First-principles data

HISS predicts that Ca$_{3}$La$_{4}$Mg$_{3}$ (P2/m) (remark: doubtful: the cell and its end members may not have kept one structure) has an energy of mixing ΔE$_{mix}$ (reference states: Ca$_{3}$La$_{2}$ and Mg$_{3}$La$_{2}$, both in space group R$\bar{3}$m) of -65.27 meV atom⁻¹.